Computed values

At the HSE06 level, monoclinic ordered BeZn0.5Cd0.5Se2 (Pc) (remark: doubtful: it includes the strain energy of another functional's geometry) shows an E_mix (ref. BeZnSe2 and BeCdSe2, both Pna21) of 5.488 meV/atom.